transition-state theory on rev-vdW-DF2//r2SCAN+rVV10 (no better than guessing on published processes) predicts that the initial uptake of HfCl4 after the inhibitor acetic acid (100 Pa; a full layer wherever it stays) on adsorbate-free Cu(111) paired with beta-Si3N4(0001) having 6.0 OH and 6.0 NH per square nanometre (gas-phase precursor at a pressure of 10 Pa) (remark: this method missed its lab check on sticking probabilities; first steps on ideal surfaces, not a film's selectivity; the slab has a lower form; this approach missed its lab check on selectivity; uptake on Cu(111) is rough; uptake on hydroxylated Si3N4 may be too low) has a decades of uptake selectivity, Cu(111) over hydroxylated Si3N4, at 250 °C of 7.2.